{"formula": "N(NH2) insertion step at the H3CH2Si–AsH2 bond", "xc": "MP2 (PySCF)", "entrance-channel well depth [kJ/mol]": 19.12, "insertion barrier height [kJ/mol]": -3.78, "net energy change from reactants to products [kJ/mol]": -221.98}
{"formula": "Σ27(115) grain boundary in Cu, second form, with O for its roomy atom", "xc": "r2SCAN meta-GGA", "per-defect segregation energy [eV]": -1.12, "GB energy [J/m2]": -0.265, "excess volume [Å]": 0.637, "specific grain boundary resistance [fΩ m²]": 0.9483}
{"formula": "Si0.5Ge0.5 contacted by an amorphous Ti0.50(Si,Ge)0.50 film containing carbon on germanium site 1 (adjacent to 4 Ti, 2 Ge and 1 Si, sample 22)", "xc": "PET-MAD (a learned potential, unrelaxed)", "bulk-to-site segregation energy [eV]": -0.338}
{"formula": "a Σ11(113) grain boundary in Cu with S for its roomy atom and its tight atom taken out, in a 4-fold cell", "xc": "PET-MAD (a learned potential)", "per-defect segregation energy [eV]": -0.363, "GB energy [J/m2]": 0.518, "excess volume [Å]": 0.626}